At the r2SCAN level, VLuGe in I4/mmm, #139 shows a mass per unit volume of 8.60 g/cm3, an E_coh of 4.97 eV/atom and a total DOS at the Fermi energy of 0.317 per eV per atom.

According to r2SCAN, PtKO2 in P2/m, #10 has a mass per unit volume of 7.71 g/cm3 and an E_coh of 4.11 eV/atom.

According to r2SCAN, NaLi2Zn3P3 in R3m has a mass per unit volume of 3.77 g/cm3, a ΔE vs. competing phases of 66 meV/atom and an E_coh of 2.65 eV/atom.

At the PBE level, Co3Fe2Sc in P6/mmm, #191 shows a mass per unit volume of 6.91 g/cm3, an E_coh of 4.97 eV/atom and a total DOS at the Fermi energy of 0.64 per eV per atom.

At the r2SCAN level, YMnAl in R-3m shows a mass per unit volume of 4.67 g/cm3, an E_coh of 3.99 eV/atom and a total DOS at the Fermi energy of 0.718 per eV per atom.

At the PBEsol level, SnCo3Y2 in P6_3/mmc, #194 shows a mass per unit volume of 7.88 g/cm3 and a total DOS at the Fermi energy of 0.60 per eV per atom.

Measurements on CaIn2S4 (spinel, Fd-3m) find a density of 4.198 g/cm³ (X-ray density). According to r2SCAN, calcium indium sulfide (CaIn2S4) in P3m1, #156 has a mass per unit volume of 3.73 g/cm3, a ΔE vs. competing phases of 34 meV/atom and an E_coh of 3.89 eV/atom.

According to r2SCAN+rVV10, MgNa2Se2 in Pbcn, #60 has a mass per unit volume of 2.98 g/cm3, a ΔE vs. competing phases of 19 meV/atom and an E_coh of 3.23 eV/atom.

As measured, Al2HgTe4 (I-4) has a density of 5.81 g/cm³ (defect chalcopyrite (uncertain)). According to PBE, defect chalcopyrite Al2HgTe4 has a mass per unit volume of 5.39 g/cm3, a ΔE vs. competing phases of -11 meV/atom and an E_coh of 2.77 eV/atom.

At the r2SCAN level, Ni5LaP3 in Cmcm, #63 shows a mass per unit volume of 7.25 g/cm3, a ΔE vs. competing phases of -77 meV/atom, an E_coh of 5.01 eV/atom and a total DOS at the Fermi energy of 0.64 per eV per atom.

According to r2SCAN+U, PdFeLiF6 in R3, #146 has a mass per unit volume of 4.23 g/cm3 and a ΔE vs. competing phases of 15 meV/atom.

Experiment gives VCaO3 (Pnma) a density of 4.291 g/cm³ (perovskite type, X-ray cell volume). At the r2SCAN+U level, orthorhombic perovskite VCaO3 shows a mass per unit volume of 4.28 g/cm3 and a ΔE vs. competing phases of -6 meV/atom.